With GGA-PBEsol, we obtain for HfAu<sub>4</sub>Cd (C2/m, #12) a calculated band gap of 0.00 eV.